According to r²SCAN+rVV10, the etch step (*O)SiF3 + HF(g) → *OH + SiF4(g) (HF breaking the last Si-O back bond; once the site has reacted with 2 HF) on fluorine-covered α-cristobalite SiO2(101) at 4.9 F atoms/nm² (simulation cell of 1.63 nm²) (remark: charges from the smooth valence density) has a net atomic charge of the reacting Si in the TS from Bader analysis of 3.29 e, a net atomic charge of the reacting O in the TS from Bader analysis of -1.56 e, a net atomic charge of the reacting F in the TS from Bader analysis of -0.79 e and a net atomic charge of the reacting H in the TS from Bader analysis of 0.70 e.